- YAg5As [P4/mmm, No. 123]: MACE-MPA-0 (machine-learned potential) Hill-averaged shear modulus G_H 10.26 GPa, Young's modulus (Voigt–Reuss–Hill average) 29.18 GPa, C11 74.27 GPa, C12 61.42 GPa, C13 56.22 GPa, C33 70.60 GPa
- V2CSn MAX phase [P63/mmc]: SevenNet-l3i5 (machine-learned potential) Hill-averaged shear modulus G_H 47.35 GPa, Young's modulus (Voigt–Reuss–Hill average) 129.1 GPa, C11 231.0 GPa, C12 130.3 GPa, C13 121.5 GPa, C33 204.8 GPa
- In4NPAs2 [P3m1, No. 156]: SevenNet-0 (machine-learned potential) Hill-averaged shear modulus G_H 13.74 GPa, Young's modulus (Voigt–Reuss–Hill average) 37.85 GPa, C11 78.49 GPa, C12 47.22 GPa, C13 31.83 GPa, C33 85.07 GPa
- Ba3Sr3As4P2 [P-62m, No. 189]: PBEsol Hill-averaged shear modulus G_H 21.44 GPa, Young's modulus (Voigt–Reuss–Hill average) 54.94 GPa, C11 66.16 GPa, C12 30.04 GPa, C13 29.37 GPa
- ordered In0.6Al0.4P0.4Sb0.6 [R3m, No. 160]: SevenNet-0 (machine-learned potential) Hill-averaged shear modulus G_H 16.67 GPa, Young's modulus (Voigt–Reuss–Hill average) 44.59 GPa, C11 69.15 GPa, C12 34.77 GPa, C13 32.40 GPa, C33 74.90 GPa
- TaSb2N3 [P4/mmm, No. 123]: MACE-MPA-0 (machine-learned potential) Hill-averaged shear modulus G_H 40.82 GPa, Young's modulus (Voigt–Reuss–Hill average) 108.4 GPa, C11 320.6 GPa, C12 171.9 GPa, C13 38.56 GPa, C33 81.69 GPa
- AlN [P42/mnm]: PET-OMAD-S (machine-learned potential) Hill-averaged shear modulus G_H 92.02 GPa, Young's modulus (Voigt–Reuss–Hill average) 236.4 GPa, energy relative to wurtzite 41.82 meV/atom, ν_VRH 0.285, Vickers hardness (empirical model) 13.89 GPa, v_L (polycrystal) 9.894 km/s [measured: AlN (P63mc): shear modulus = 131 GPa, Poisson's ratio = 0.24 (ceramic), longitudinal speed of sound = 10.45 km/s (ceramic, sintered, 4-6 um grains, 1-2% voids); AlN (hexagonal, P63mc): Young's modulus = 350 GPa (ceramic, approximate); AlN (wurtzite, P63mc): Vickers hardness = 1230 kgf/mm²]
- RbAgH3 [I4/mmm, No. 139]: PET-OMat-S (machine-learned potential) Hill-averaged shear modulus G_H 9.48 GPa, Young's modulus (Voigt–Reuss–Hill average) 22.66 GPa, C11 25.95 GPa, C12 -0.01 GPa, C13 9.17 GPa, C33 24.39 GPa
- ordered Sr3Sn0.5Ge0.5O [Fm-3m, No. 225]: PBEsol Hill-averaged shear modulus G_H 39.82 GPa, Young's modulus (Voigt–Reuss–Hill average) 94.26 GPa, ω_max(Γ) of the simulation cell 341.9 cm^-1, ν_VRH 0.184, v_L (polycrystal) 4.621 km/s, shear sound speed (polycrystalline) 2.877 km/s
- CsHSe [Ama2]: PET-MAD-S 1.6 (machine-learned potential) Hill-averaged shear modulus G_H 5.36 GPa, Young's modulus (Voigt–Reuss–Hill average) 13.63 GPa, ν_VRH 0.271, v_L (polycrystal) 2.192 km/s, shear sound speed (polycrystalline) 1.228 km/s, Debye temperature (elastic) 126.7 K
- NbNiGe [P-62m, No. 189]: PET-OMat-S (machine-learned potential) Hill-averaged shear modulus G_H 61.97 GPa, Young's modulus (Voigt–Reuss–Hill average) 166.5 GPa, total energy with respect to the P4/nmm structure 34.95 meV/atom, ν_VRH 0.343, v_L (polycrystal) 5.519 km/s, shear sound speed (polycrystalline) 2.696 km/s
- Y2PdAl6 [P-3m1]: PET-MAD-S 1.6 (machine-learned potential) Hill-averaged shear modulus G_H 47.95 GPa, Young's modulus (Voigt–Reuss–Hill average) 119.7 GPa, C11 148.6 GPa, C12 30.09 GPa, C13 54.62 GPa, C33 136.7 GPa